Compound; Case; Functional; Remark; Segregation energy from an interstitial site in bulk Ag (negative if bound) (most stable site) [eV]
B at the Σ11 (113)[1-10] symmetric tilt grain boundary in fcc Ag; one solute atom per 0.70 nm²; RPBE; the same calculation in r2SCAN missed its lab check; -0.37